Computed values

We ran HSE06+D3(BJ) on SnI₃F (Pnma, No. 62) (P = 4.5 GPa) and found that its calculated E_g (direct) is 1.034 eV and its hole effective mass (harmonic mean over directions) is 0.475 m0.